Simulation summary

reaction Ru(Me-amd)2(CO)2* → Ru(CH3NC(CH3)NCH2)(Me-amd)(CO)2* + H* on Ru(0001) precovered with 10.1 H per nm², 1.59 nm² cell, Me-amd: N,N'-dimethylacetamidinate; rev-vdW-DF2 (remark: the search may have missed a lower arrangement of the layer); stretched C-H bond length in the TS geometry (bond breaking) 1.51 Å; rigid-slab imaginary frequency at the first-order saddle point, given as a positive number 988 cm-1; q_Bader(ads) at the TS -0.86 e; ZPVE correction to the forward barrier height -0.13 eV
InGaZnO4 (space group P2/m), Si on Ga's site next to a vacancy of O, with its cations ordered, on the O site with 2 Ga + 2 Zn neighbours at a mean 1.99 Å, net spin 1 μB at charge +2 and 0 μB at charge +1, in a metastable form at charge +2; r²SCAN + one-dimensional multiphonon theory with HSE06 coupling (remark: one charge is never the lowest (negative U); the pair isn't bound at some charges; other routes probably dominate; depends on where the coupling is taken; such values missed their lab check badly, and real capture can be far faster); direct multiphonon hole capture cross-section at room temperature, charge state +1 2e-20 cm²